DFT results

Within G0W0@r²SCAN, Ba1 Fe4 O8 Sr1 (space group P-31m) (start: r²SCAN) is found to have an Eg (G0W0/r2SCAN) of 4.22 eV, a minimum spin-conserving direct band gap (r2SCAN+G0W0) of 4.23 eV, a CBM exchange splitting ΔEex (G₀W₀/r²SCAN) of 0.00 eV and a quasiparticle spin splitting of the VB edge in r²SCAN-based G_0W_0 of 0.00 eV.